Computed values

formula	space group	method	volume [Å³/atom]
Zn$_{3}$Ba$_{2}$KF$_{12}$	R$\bar{3}$m	r²SCAN	14.6
AlGeI	Cmcm	r²SCAN+rVV10	30.2
Cu$_{3}$TlRb$_{4}$F$_{12}$	Im$\bar{3}$m	r²SCAN+U	15.1
Fe$_{3}$SbP$_{6}$O$_{24}$	R3	r²SCAN+U	13.2
C$_{30}$H$_{24}$CoN$_{4}$O$_{8}$	P$\bar{1}$	r²SCAN+rVV10	9.4
Ni$_{4}$MnSi	C2/m	r²SCAN	10.9
Nb$_{2}$Ta$_{5}$Ti	I4/mmm	r²SCAN	17.9
Pd$_{7}$MgAs$_{2}$Te$_{2}$	I4/mmm	r²SCAN	19.0
IrNi$_{2}$Sr$_{2}$	C2/c	r²SCAN	21.9
ordered Cs$_{1.5}$K$_{0.5}$Se	P$\bar{4}$m2	r²SCAN+rVV10	46.0
SrFe$_{4}$Cm$_{3}$O$_{12}$	Pm	r²SCAN+U	11.8
Ga$_{2}$InAu$_{4}$Ca	R$\bar{3}$m	r²SCAN	20.5
Al$_{4}$AuCu$_{3}$Y$_{2}$	P$\bar{4}$m2	r²SCAN	17.6
AlFe$_{4}$W	F$\bar{4}$3m	r²SCAN	12.6
NbCu$_{2}$LaBa$_{2}$O$_{8}$	I4/mcm	r²SCAN+U	13.6
RhK$_{2}$S$_{2}$	Immm	r²SCAN	24.1
GaIn$_{2}$Au$_{6}$	P$\bar{3}$m1	r²SCAN	21.2
Al$_{7}$Ag$_{2}$Ba$_{3}$	R$\bar{3}$m	r²SCAN	23.7
ZnAu$_{2}$	P6$_{3}$/mmc	r²SCAN	16.4
Nb$_{2}$TiB$_{6}$	P6/mmm	r²SCAN	9.0
Cs2Ag2TiTe4	C222	r²SCAN+rVV10	35.2
Zr4VSe8	C2/m	r²SCAN	23.6
Ca2PbFeCl8	P2/m	r²SCAN+U+rVV10	26.6
V2SnC MAX phase	P63/mmc	r²SCAN	13.5